We ran r2SCAN on orthorhombic KCoNp2S4 in Cmcm, No. 63 and found that its mean Bader charge on potassium atoms is 0.83 e, its mean Bader charge on cobalt atoms is 0.58 e, its mean Bader charge on neptunium atoms is 1.83 e and its mean Bader charge on sulfur atoms is -1.27 e. We ran r2SCAN on monoclinic Ac3Re2O10 in C2/m, No. 12 and found that its mean Bader charge on actinium atoms is 2.36 e, its mean Bader charge on rhenium atoms is 2.58 e and its mean Bader charge on oxygen atoms is -1.22 e. We ran r2SCAN on tetragonal ScNbSi in I4/mmm, No. 139 and found that its mean Bader charge on scandium atoms is 1.50 e, its mean Bader charge on niobium atoms is 0.36 e and its mean Bader charge on silicon atoms is -1.86 e. We ran r2SCAN+U on CoO in R-3m and found that its mean Bader charge on cobalt atoms is 1.36 e and its mean Bader charge on oxygen atoms is -1.36 e. When monoclinic Cr2TiSe6 in C2/m, No. 12 is calculated with r2SCAN+rVV10, the mean Bader charge on chromium atoms is 1.20 e, the mean Bader charge on titanium atoms is 1.69 e and the mean Bader charge on selenium atoms is -0.68 e. When orthorhombic Ba2PdGa3 in Pmm2, No. 25 is calculated with r2SCAN, the mean Bader charge on barium atoms is 1.23 e, the mean Bader charge on palladium atoms is -0.99 e and the mean Bader charge on gallium atoms is -0.49 e. When ZrZnGa6 in Cmmm is calculated with r2SCAN, the mean Bader charge on zirconium atoms is 1.28 e, the mean Bader charge on zinc atoms is -0.05 e and the mean Bader charge on gallium atoms is -0.20 e. We ran r2SCAN+U on monoclinic CaLa3Co2O8 in Cm, No. 8 and found that its mean Bader charge on calcium atoms is 1.59 e, its mean Bader charge on lanthanum atoms is 2.10 e, its mean Bader charge on cobalt atoms is 1.44 e and its mean Bader charge on oxygen atoms is -1.35 e. When tetragonal YPtIn6 in P4/mmm, No. 123 is calculated with r2SCAN, the mean Bader charge on yttrium atoms is 1.59 e, the mean Bader charge on platinum atoms is -1.30 e and the mean Bader charge on indium atoms is -0.05 e. We ran r2SCAN+U+rVV10 on monoclinic V(NH3)3F3 in P2_1/c, No. 14 and found that its mean Bader charge on vanadium atoms is 2.01 e, its mean Bader charge on nitrogen atoms is -1.23 e, its mean Bader charge on hydrogen atoms is 0.45 e and its mean Bader charge on fluorine atoms is -0.77 e. We ran r2SCAN+rVV10 on tetragonal CeOAt in P4/nmm, No. 129 and found that its mean Bader charge on cerium atoms is 2.00 e, its mean Bader charge on oxygen atoms is -1.34 e and its mean Bader charge on astatine atoms is -0.66 e. We ran r2SCAN on orthorhombic Mg2Pd5Si in Pbam, No. 55 and found that its mean Bader charge on magnesium atoms is 1.61 e, its mean Bader charge on palladium atoms is -0.77 e and its mean Bader charge on silicon atoms is 0.61 e. When tetragonal TiTaAu in P4/nmm, No. 129 is calculated with r2SCAN, the mean Bader charge on titanium atoms is 1.26 e, the mean Bader charge on tantalum atoms is -0.28 e and the mean Bader charge on gold atoms is -0.98 e. When tetragonal Ba4Sm2Cu2O9 in P-4n2, No. 118 is calculated with r2SCAN+U, the mean Bader charge on barium atoms is 1.51 e, the mean Bader charge on samarium atoms is 2.13 e, the mean Bader charge on copper atoms is 1.03 e and the mean Bader charge on oxygen atoms is -1.37 e. When rhombohedral Rb3(B12H12)Br in R-3m, No. 166 is calculated with r2SCAN, the mean Bader charge on rubidium atoms is 0.88 e, the mean Bader charge on boron atoms is 0.50 e, the mean Bader charge on hydrogen atoms is -0.65 e and the mean Bader charge on bromine atoms is -0.83 e. We ran r2SCAN on Sc2RuPdC in P4/mmm and found that its mean Bader charge on scandium atoms is 1.67 e, its mean Bader charge on ruthenium atoms is -0.31 e, its mean Bader charge on palladium atoms is -1.39 e and its mean Bader charge on carbon atoms is -1.63 e.